First-principles data

[r²SCAN] W (tungsten) [Im-3m], ordered alloy with Ir on 1 of 16 W sites, neutral W15Ir supercell, space group Pm-3m, uniaxial tension along [100], transverse stresses relaxed: length of the most stretched W–W bond at 12.5% tensile strain = 3.622 Å, length of the most stretched W–W bond at 15% tensile strain = 3.684 Å